[ωB97X-D3(BJ)] the gas-phase ligand exchange TaH3Cl2 + AlH3 → TaH4Cl + AlH2Cl: length of the newly formed Ta–H bond in the first product = 1.76 angstrom, Ta-H Mayer BO (bond formed, product 1) = 0.97, net atomic charge of Ta in the first product by Hirshfeld partitioning = 0.59 e, new Al–Cl bond length in the second product = 2.10 angstrom, Mayer bond order between the newly bonded Al and Cl atoms in the second product = 1.18, net charge on Al in the second product from Hirshfeld population analysis = 0.52 e
[ωB97X-D3(BJ)] vapor-phase ligand metathesis of TaHF₄ with AlH₃ giving TaH₂F₃ and AlH₂F: length of the newly formed Ta–H bond in the first product = 1.75 angstrom, Ta-H Mayer BO (bond formed, product 1) = 0.97, net atomic charge of Ta in the first product by Hirshfeld partitioning = 0.84 e, new Al–F bond length in the second product = 1.66 angstrom, Mayer bond order between the newly bonded Al and F atoms in the second product = 1.08, net charge on Al in the second product from Hirshfeld population analysis = 0.61 e